Computed values

With r²SCAN+D3(BJ), we obtain for AlPS4 [P222] an energy of formation of -0.74 eV per atom.